Simulation summary

When CrNbCN [R3m] is calculated with PET-OMat-S (machine-learned potential), the wavenumber of the lowest-lying optical phonon at the Brillouin zone centre (negative if imaginary) is 165.3 1/cm.
We ran r2SCAN on LaSO [Cmce] and found that its wavenumber of the lowest-lying optical phonon at the Brillouin zone centre (negative if imaginary) is 105.9 1/cm.
We ran PET-OMAD-S (machine-learned potential) on InCu3O2 [R-3m] (P = 5 GPa) and found that its wavenumber of the lowest-lying optical phonon at the Brillouin zone centre (negative if imaginary) is 74.28 1/cm.
When cubic CsSnBr3 (+2% strain along the [110] axis, no transverse cell relaxation) is calculated with PBE, the wavenumber of the lowest-lying optical phonon at the Brillouin zone centre (negative if imaginary) is -55.80 1/cm.
When BaCaMg4As4 [P2/m] ((001) in-plane biaxial strain of -2.4%, no out-of-plane cell relaxation) is calculated with PBEsol, the wavenumber of the lowest-lying optical phonon at the Brillouin zone centre (negative if imaginary) is 90.48 1/cm.
We ran PBEsol on LaGa2 [P6/mmm] (keeping the LaCu2 lattice) and found that its wavenumber of the lowest-lying optical phonon at the Brillouin zone centre (negative if imaginary) is 64.87 1/cm.
When an isolated sheet of Sn2CO2 (biaxial strain ε_∥ = +1.5%) is calculated with WC, the wavenumber of the lowest-lying optical phonon at the Brillouin zone centre (negative if imaginary) is 108.4 1/cm.
We ran LDA on SrAg2Zn2 [I4/mmm] and found that its wavenumber of the lowest-lying optical phonon at the Brillouin zone centre (negative if imaginary) is 68.46 1/cm.
We ran MACE-MPA-0 (machine-learned potential) on ThGa2 [I41/amd] and found that its wavenumber of the lowest-lying optical phonon at the Brillouin zone centre (negative if imaginary) is 56.69 1/cm.
When Ti4WN5 [Immm] is calculated with SevenNet-0 (machine-learned potential), the wavenumber of the lowest-lying optical phonon at the Brillouin zone centre (negative if imaginary) is -70.56 1/cm.
When gamma-MoC [P-6m2] is calculated with LDA, the wavenumber of the lowest-lying optical phonon at the Brillouin zone centre (negative if imaginary) is 561.2 1/cm.
When InBr [Cmcm] is calculated with MACE-MPA-0 (machine-learned potential), the wavenumber of the lowest-lying optical phonon at the Brillouin zone centre (negative if imaginary) is 20.33 1/cm.
We ran LDA on GeSi3 [R3m] (+1% (0001) biaxial strain) and found that its wavenumber of the lowest-lying optical phonon at the Brillouin zone centre (negative if imaginary) is 94.79 1/cm.
When Ag6NAs [P-6m2] is calculated with PET-OMat-S (machine-learned potential), the wavenumber of the lowest-lying optical phonon at the Brillouin zone centre (negative if imaginary) is -201.7 1/cm.
When W6Ag [Fmmm] is calculated with GFN1-xTB (tight binding), the wavenumber of the lowest-lying optical phonon at the Brillouin zone centre (negative if imaginary) is -57.34 1/cm.
When Ba2LaCu2BiO7 [Pmm2] is calculated with MACE-MPA-0 (machine-learned potential), the wavenumber of the lowest-lying optical phonon at the Brillouin zone centre (negative if imaginary) is 40.86 1/cm.
We ran PET-MAD-S 1.6 (machine-learned potential) on ZrMoN2 [P-6m2] and found that its wavenumber of the lowest-lying optical phonon at the Brillouin zone centre (negative if imaginary) is 148.6 1/cm.
When Ga2AlPAs2 [I-4m2] is calculated with PBEsol, the wavenumber of the lowest-lying optical phonon at the Brillouin zone centre (negative if imaginary) is 76.64 1/cm.
When an isolated sheet of GeTe is calculated with PBEsol, the wavenumber of the lowest-lying optical phonon at the Brillouin zone centre (negative if imaginary) is 51.35 1/cm.
We ran PET-OMAD-S (machine-learned potential) on Al4P2AsSb [Cm] and found that its wavenumber of the lowest-lying optical phonon at the Brillouin zone centre (negative if imaginary) is 61.52 1/cm.
We ran GFN1-xTB (tight binding) on a sheet of PbSe (-0.5% uniaxial strain in its plane, at right angles to a shortest lattice vector) and found that its wavenumber of the lowest-lying optical phonon at the Brillouin zone centre (negative if imaginary) is 42.62 1/cm.
We ran PET-OMat-S (machine-learned potential) on an isolated sheet of BiBr3 and found that its wavenumber of the lowest-lying optical phonon at the Brillouin zone centre (negative if imaginary) is 29.18 1/cm.
When L12 Pd3Sn [Pm-3m] (-0.5% uniaxial strain along [111]) is calculated with PBEsol, the wavenumber of the lowest-lying optical phonon at the Brillouin zone centre (negative if imaginary) is 112.9 1/cm.
When Cu2MgSiSe4 [P-3m1] is calculated with MACE-MPA-0 (machine-learned potential), the wavenumber of the lowest-lying optical phonon at the Brillouin zone centre (negative if imaginary) is 15.60 1/cm.